Computed values

Compound, Symmetry, Case, experiment, Theory, Remark, Result
Pd3PtZr4Si2Ge2, #6, -, -, DFT (PBE), -, mixing energy relative to Zr4PtPd3Si4 and Zr4PtPd3Ge4 in the Pm structure -5.211 meV atom⁻¹
Ga3Al2As3Sb2, R3m, "(11-20) surface, 6.2 Å film", -, DFT (PBEsol), -, surface energy σ 0.65 J/m²
B2 ZnAu, -, "In on the Au site, In doping level: 12.5%", -, DFT (PBE), -, density of states within about 0.4 eV of the Fermi energy 0.260 states/eV per atom
Mo3TaS8, #187, "neutral antisite Ta on the Mo sublattice (site 1 of 2), relative to the pure elements, supercell of 36 atoms", -, PBE+D3(BJ), -, defect formation energy -0.48 eV
Cu2Ru4Ta3Ti3, #164, "(10-10) surface, 11.4 Å thick film", -, DFT (PBE), -, average nearest-neighbor distance ⟨dNN⟩ 2.588 Å; film thickness (nucleus to nucleus) 10.06 Å; shortest interatomic contact 2.480 Å
MgCdSe2, P3m1, "(11-20) surface, 4.3 Å film", -, PBE+D3, -, calculated band-gap energy 2.59 eV
SnGeO4, #14, -, -, DFT (PBEsol), -, mean atomic volume 9.9 Å³/atom
Al5Ga3As8, #8, -, -, DFT (PBEsol), doubtful: it includes the strain energy of another functional's geometry, ΔEf -0.38 eV atom⁻¹
NiMo, -, "(001) slab, ~11 Å slab cut parallel to {001} of the tetragonal parent structure, with Mn occupying the outermost Mo sites", -, r2SCAN meta-GGA, -, electron work function 3.88 eV
Zn7CdS8, #156, "neutral S vacancy defect (site 8 of 8), 48-atom supercell", -, r2SCAN meta-GGA, -, calculated max. energy gap near EF 1.881 eV; calculated ε(lowest unoccupied) − ε(highest occupied) 1.881 eV
GaInSb2, #1, -, "Ga0.5In0.5Sb (alloy, F-43m): band gap = 0.34 eV", r²SCANh, -, calculated max. energy gap near EF 0.743 eV; calculated ε(lowest unoccupied) − ε(highest occupied) 0.743 eV
GaInTeS, #160, -, -, RPBE+D3, doubtful: it includes the strain energy of another functional's geometry, mixing energy relative to InGaS2 and InGaTe2 in the R3m structure 93.52 meV atom⁻¹
PtSn3Se7S, #8, -, -, DFT (PBE), doubtful: it includes the strain energy of another functional's geometry, mixing energy relative to Sn3PtS8 and Sn3PtSe8 in the R-3m structure 3.288 meV atom⁻¹
tungsten disulfide, -, "neutral S vacancy defect in a sheet, 36-atom supercell", -, DFT (PBE), -, IP 5.52 eV
chromium gallium carbide MAX phase, -, -, -, DFT (PBEsol), -, ΔEf -0.21 eV atom⁻¹
Al4P3As, #8, "(0 1 0) surface, 9.8 Å thick film", -, PBE+D3(BJ), -, IP 5.42 eV
Si2N2O, Cmc21, "Sb substituting for Si, 1 in 12", -, DFT (PBE), -, "length of lattice vector a 9.137 Å; b-axis lattice constant 5.578 Å; c-axis lattice parameter 4.944 Å; doped-site bond distance d_avg, averaged over the 4 nearest neighbours 2.057 Å; ΔV/V (per-atom volumes) 3.388 %"
Y2GaInN4, R-3m, -, -, HSEsol, -, calculated minimum direct energy gap 2.836 eV
NbTaLi2O6, #146, "neutral Nb vacancy defect, relative to the pure elements, supercell of 40 atoms", -, DFT (PBEsol), -, defect formation energy 17.84 eV
TaTiSi4, #22, -, -, PET-MAD-S 1.6 (machine-learned potential), -, mean atomic volume 14.1 Å³/atom
Ni2CoFe5, #35, -, -, vdW-DF-cx, -, net magnetization 1.83 Bohr magnetons per atom
GeBiSbSe4, R3m, "sheet, 1 layer", -, HSE06 hybrid DFT, doubtful, EA 4.81 eV
CoOsSb4, #10, "(1 1 0) surface, 8.5 Å thick film", -, DFT-LDA, -, density of states within about 0.2 eV of the Fermi energy 0.683 states/eV per atom
Zn4MgSSe4, #8, "As on the Se site (site 3 of 4), 1 in every 12 substituted", -, SevenNet-0 (machine-learned potential), -, substitution energy 1.92 eV
TiZrHf4N6, #12, -, -, PET-OMat-S (machine-learned potential), -, "VRH shear modulus G 135.8 GPa; VRH Young's modulus 344.2 GPa; max. Γ phonon freq. (computed cell) 531.8 cm⁻¹; mixing energy relative to Hf2ZrN3 and Hf2TiN3 in the Immm structure 4.396 meV atom⁻¹; νH 0.268; speed of sound (longitudinal, polycrystalline) 6.149 km/s"
cubic indium nitride, -, "(1 1 0) surface, 8.8 Å thick film", -, r²SCAN+D3(BJ), doubtful: it includes the strain energy of another functional's geometry, surface energy σ 1.73 J/m²
β-Y2Si2O7, C2/m, "(110) surface, 5.4 Å film", -, DFT-LDA, -, EA 2.97 eV
AlInCdO4, #74, -, -, DFT (PBE), -, ΔEf -1.91 eV atom⁻¹
Al4NiRhRu2, #25, "neutral antisite Ni on the Al sublattice (next to 6 Al, 2 Rh and 6 Ru), relative to the pure elements, supercell of 32 atoms", -, DFT (PBEsol), -, defect formation energy 2.14 eV
AlGa2B3N3P3, P31m, -, -, DFT (PBE), -, ΔEf -0.52 eV atom⁻¹
Mo3WSe2Te6, -, "neutral Mo vacancy defect (next to 2 Mo, 1 Se and 5 Te) in a sheet, 24-atom supercell", -, r2SCAN meta-GGA, doubtful, electron work function 5.16 eV
WNbSe4, #187, "vanadium on the W site, 1 in every 4 substituted", -, DFT (PBEsol), doubtful, density of states within about 0.4 eV of the Fermi energy 0.521 states/eV per atom